Crystal; System; Theory; Remark; Nuclear quadrupole coupling constant C_Q of ²H [MHz]; ηQ
InGaZnO4 with an amorphous structure; "H atom (of a hydroxyl; nearest O at 0.979 and 2.11 Å; its O has Zn at 2.00 Å (which has 4 O), Zn at 2.15 Å (4 O), In at 2.18 Å (6 O)) at interstitial H (charge +1; as a hydroxyl; nearest metals Zn at 2.5 Å, Zn at 2.5 Å, In at 2.6 Å, Zn at 2.7 Å and Ga at 3.1 Å)"; HSE06 on r²SCAN geometries; "such values missed their lab check, which had only other elements; a learned potential made the glass; includes a lasting rearrangement of the glass"; 0.258; 0.07
amorphous In-Ga-Zn-O (In:Ga:Zn = 2:1:1); "H atom (of a hydroxyl; nearest O at 1.012 and 1.56 Å; its O has Ga at 1.89 Å (which has 4 O), Zn at 2.17 Å (5 O), In at 2.19 Å (5 O)) at interstitial H (charge +1; as a hydroxyl; nearest metals Ga at 2.5 Å, In at 2.6 Å, In at 2.6 Å, Zn at 2.8 Å and In at 2.9 Å)"; r²SCAN; "such values missed their lab check, which had only other elements; a learned potential made the glass"; 0.161; 0.05
amorphous InZnO_x (In/Zn = 1/3); "H atom (neighbours Zn at 1.68 Å (which has 4 O), Zn at 1.73 Å (4 O); nearest O at 2.52 and 2.57 Å) at interstitial H (charge -1; as H on metal; nearest metals Zn at 1.7 Å, Zn at 1.7 Å, Zn at 2.6 Å, In at 3.0 Å and Zn at 3.1 Å)"; LAK on r²SCAN geometries; "such values missed their lab check, which had only other elements; a learned potential made the glass; usually not the lowest form at this charge; includes a lasting rearrangement of the glass"; 0.076; 0.09
amorphous In-Ga-Zn-O (In:Ga:Zn = 1:1:4); "H atom (of a hydroxyl; nearest O at 0.968 and 2.62 Å; its O has Zn at 2.06 Å (which has 3 O), In at 2.27 Å (6 O), In at 2.34 Å (6 O)) at interstitial H (charge -1; as a hydroxyl; nearest metals Zn at 2.3 Å, In at 2.6 Å, Ga at 2.7 Å, In at 2.8 Å and Ga at 2.8 Å)"; HSE06 on r²SCAN geometries; "such values missed their lab check, which had only other elements; a learned potential made the glass; it may ionize in a larger cell; metals trap two of the electrons, and in HSE06 such forms are almost never as stable as charge +1"; 0.297; 0.02